PBE0-D3(BJ)/SMD//B3LYP-D4 gives the aqueous reaction H3PO4 + Zn(OH)(SeH)(H2O)2 → Zn(OH)(OP(O)(OH)2)(H2O)2 + SeH2 (undissociated molecules at 1 mol/L in pure water, no explicit solvent) (remark: checked against only a few measurements) a reaction Gibbs energy ΔrG at 25 °C of -6.0 kJ/mol. RPBE//r2SCAN+rVV10 gives the etch step (*Si)2Si(OH)2 + OH(g) → (*Si)Si(OH)3 + *Si• (OH• breaking the Si-Si back bond; once the site has reacted with 1 H2O) on Si(111) with a full layer of H, one on each top Si atom (1.15 nm² cell) (remark: not checked against measurements; the path was followed in a higher electronic state) an energy of the product relative to the separated reactants of -2.49 eV. PBEsol on HSE06 geometries gives an Au_{Ti} center in tetragonal SrTiO3 (charge -2, spin 1/2, about C1 symmetry, nucleus: Ti with 6 O at 1.81 to 2.03 Å, 3.92 Å from the atom with the most spin) (remark: not checked against measurements; this charge is never the stable one; some of the distortion may be the host's own) a CQ(⁴⁷Ti) of -18.4 MHz. DD-PBE0 on HSE06 geometries predicts that B on Si's site next to B on Si's site in HfSiO4 (I41/amd) (charge -1, spin 1/2, about C1 symmetry, nucleus: B with 4 O at 1.44 to 1.63 Å, part of the defect, 1.63 Å from the atom with the most spin) (remark: this charge is never the stable one) has a ¹¹B isotropic HFCC of -13.1 MHz, a dipolar hyperfine coupling T of ¹¹B (A∥ = a_iso + 2T) of 2.90 MHz, an e²qQ/h for ¹¹B of 1.84 MHz and an atomic spin population (Voronoi partitioning) of -0.013 electrons. HSE06 on r2SCAN geometries predicts that an O atom (bonded to 1 In and 2 Ga at 1.81 to 2.10 Å) in In-Ga-O in the amorphous phase (In:Ga at. ratio 1:5) (defect-free, quenched sample 7) (remark: such values missed their lab check; a learned potential made the glass) has a ¹⁷O NMR quadrupolar coupling parameter C_Q of 5.20 MHz. rev-vdW-DF2 predicts that a 3-layer stack of GaS in AbbA CaaC AbbA stacking (sites lettered from the bottom, anions in capitals) (remark: not checked against measurements; this method probably binds layers somewhat too strongly) has an interlayer binding energy per unit area per interface of 15.86 meV/Å². rev-vdW-DF2 gives the reaction RuCl4* → RuCl3* + Cl* on Ru/Si-terminated CsCl-type RuSi(110) with 7.2 CH3 per nm² preadsorbed (0.97 nm² cell) (remark: this method missed its lab check on clean surfaces' barriers; the surface itself rearranges; the layer rearranges into a higher form than its reference, and a lower one may exist; the saddle has no imaginary mode on a rigid slab) an Ea from the adsorbed reactant of 0.77 eV. ωB97M-V/SMD//B3LYP-D4 gives OH⁻-induced splitting of the B–O bond in the borosilicate glass model B(OH)2-OSi(OH)3 under aqueous conditions (2 further explicit waters, etchant at 1 mol/L, associative path) (remark: this method missed its lab check) a contribution of the gas-phase electronic energy to Δ‡G at T = 25 °C of 66.6 kJ/mol, an implicit solvation term in ΔG‡ (25 °C) of -17.2 kJ/mol, a ZPE part of the Gibbs barrier (25 °C) of -1.6 kJ/mol, a thermal enthalpy component of the free energy barrier at 25 °C of -1.0 kJ/mol and a −TΔS‡ at 25 °C of 2.0 kJ/mol.